DFT results

compound, symmetry, system, theory, remark, result
CaPt₄Al₆, P6̄m2, "In at the Al position (5-fold site), 1/18 substitution", PBEsol, -, average DOS within approximately ±0.4 eV of the Fermi level 0.371 states/eV per atom
TiSe (titanium monoselenide), P6̄m2, "S at the Se position, 1/18 substitution", r2SCAN, -, average DOS within approximately ±0.4 eV of the Fermi level 0.321 states/eV per atom
SrPdAuSi₂, I4̄m2, -, r²SCAN+SOC, -, average DOS within approximately ±0.4 eV of the Fermi level 0.410 states/eV per atom
Nb₂W₃Mo₆, C2/m, -, LDA, -, average DOS within approximately ±0.4 eV of the Fermi level 0.555 states/eV per atom
BaMg2Ag4, I4/mmm, "neutral Ba vacancy, 28-atom cell", r²SCAN+D3(BJ), -, average DOS within approximately ±0.4 eV of the Fermi level 0.342 states/eV per atom
Ti₅Ta, P2/m, -, optB88-vdW, -, average DOS within approximately ±0.4 eV of the Fermi level 1.641 states/eV per atom
Pd8In2Bi, Cmmm, -, HSE06, -, average DOS within approximately ±0.4 eV of the Fermi level 0.216 states/eV per atom
Nb4VN5, P-6m2, -, PBEsol, -, average DOS within approximately ±0.4 eV of the Fermi level 0.183 states/eV per atom
LaPd₂Al₂, P4/nmm, "Ag at the Pd position (4-fold site), 1/16 substitution", r2SCAN, -, average DOS within approximately ±0.4 eV of the Fermi level 0.680 states/eV per atom
WCoGe₂Si₂, P4/mmm, "Ga at the Si position, 25% Ga substitution", WC, -, average DOS within approximately ±0.4 eV of the Fermi level 0.285 states/eV per atom
Fe2SnBiO6, R3, "Ir substituting for Fe (3-fold site), 1 in 8", HSE06, "not the ground state; doubtful: the cells may be in different spin or electronic states, so their differences needn't come from the stated change", average DOS within approximately ±0.4 eV of the Fermi level 0.093 states/eV per atom; degree of spin polarisation around EF -100 %
NbW2Mo, F-43m, "Ti substituting for W (next to 4 Mo and 4 W), 1 in 16", PBEsol, -, average DOS within approximately ±0.4 eV of the Fermi level 0.519 states/eV per atom